First-principles data

According to rVV10, a sheet of TiMo2S5Se (Cm) (1 layer) has a cleaving energy of 0.48 J/m^2.
According to DFT (PBEsol), H substituting for O in delafossite LaCuO2 (R-3m) (1 in 16) (remark: doubtful) has a cell spin magnetic moment of 0.333 μ_B and a largest atomic spin magnetic moment of 0.011 μ_B.
According to DFT (r2SCAN), MgLaPdSi₂ (100) (I4̄m2) (12.5 Å thick film) has a work function Φ of 3.77 eV.
At the DFT (r2SCAN) level, As substituting for Ge (site 3 of 5) in Sn6Ge5Si5 (P3m1) (1 in 15) shows a substitution energy of 0.22 eV.
According to hybrid DFT (HSE06), CuIrS₂ (100) (P2/m) (5.9 Å thick film) has a mean NN distance of 2.362 Å, a separation of the film's two opposite outermost atomic planes of 5.052 Å and a min. internuclear distance of 2.321 Å.
According to hybrid DFT (HSE06), In at the Sn position in SnSb₄Se₇ (P2₁/m) (1/4 substitution) (remark: doubtful: it includes the strain energy of another functional's geometry) has a substitution energy of 0.47 eV.
According to HSE12, a 2D sheet of Hf₃Ti₂S₅Se₅ (Cm) (2 layers thick) has a computed energy band gap of 1.07 eV.
At the MACE-MPA-0+D3(BJ) (machine-learned potential) level, K₂LiAgTiS₄ (P1) shows a formation enthalpy of -1.16 eV atom⁻¹.
At the hybrid DFT (HSE06) level, MnAgIn2Se4 (I-42m) shows a net magnetization of 0.55 μB/atom.
According to HSE12s, PdAg₄Sn (010) (C2/m) (6.4 Å thick film) has an electronic density of states near the Fermi level (within about 0.2 eV) of 0.312 states/eV per atom.
According to vdW-DF-cx, Mn substituting for Ag in AgNCO (P21/m) (1 in 8) has a cell spin magnetic moment of 4 μ_B and a largest atomic spin magnetic moment of 3.853 μ_B.
According to DFT (PBEsol), Ba₂SeTe (100) (Pmmn) (11.9 Å thick film) has a surface formation energy of 0.62 J/m^2.